DFT results

Q: What does DFT-r2SCAN give for fergusonite erbium niobate (calculated at 600 K)?
A: The lattice thermal conductivity along the a axis within a single 100 nm grain is 2.6 W/m·K, the lattice contribution to the thermal conductivity along b within one grain of size 100 nm is 2.1 W/m·K and the κ$_L$ ∥ c (within one 100 nm grain) is 2.6 W/m·K.

Task: estimate the DFT-r2SCAN result for trigonal RuBiCaO$_6$ in P$\bar{3}$1c (calculated at 300 K).
Answer: lattice thermal conductivity along the a axis within a single 100 nm grain 4.2 W/m·K, lattice contribution to the thermal conductivity along b within one grain of size 100 nm 4.2 W/m·K and κ$_L$ ∥ c (within one 100 nm grain) 2.0 W/m·K